Q: What does PBEsol give for P diffusion in bulk fcc Rh (remark: the same calculation in r2SCAN missed its lab check)?
A: The activation energy of diffusion, Ea, with any defect formation energy included is 2.51 eV.

Task: estimate the r²SCAN result for grain-boundary diffusion of Hf along the (11-22)[1-100] symmetric tilt boundary of hcp Ru (remark: this method missed its lab check).
Answer: Q along [1-100] (formation + migration) 4.23 eV, Q along [11-2-3] (formation + migration) 3.70 eV, change in diffusion activation energy from bulk to boundary (direction of lowest activation energy) -1.16 eV and Qgb − Qv + E_seg (minimum over directions, E_seg < 0 for segregation) -1.70 eV

Task: estimate the RPBE result for S diffusion along the Σ13 (320)[001] symmetric tilt grain boundary in fcc Cu (remark: the same calculation in r2SCAN missed its lab check).
Answer: Q along [001] (formation + migration) 0.70 eV and Q along [2-30] (formation + migration) 1.21 eV

Task: estimate the PBEsol result for S diffusion along the Σ9 (221)[1-10] STGB in fcc Ir (remark: the same calculation in r2SCAN missed its lab check).
Answer: Q along [1-10] (formation + migration) 0.85 eV, Q along [11-4] (formation + migration) 2.89 eV, change in diffusion activation energy from bulk to boundary (direction of lowest activation energy) -2.17 eV and Qgb − Qv + E_seg (minimum over directions, E_seg < 0 for segregation) -3.65 eV

Task: estimate the r²SCAN result for Si diffusion along the Σ3 (110) twist grain boundary in bcc Mo (remark: this method missed its lab check).
Answer: Q along [1-12] (formation + migration) 3.76 eV, Q along [1-1-1] (formation + migration) 3.76 eV, change in diffusion activation energy from bulk to boundary (direction of lowest activation energy) -0.48 eV and Qgb − Qv + E_seg (minimum over directions, E_seg < 0 for segregation) -0.61 eV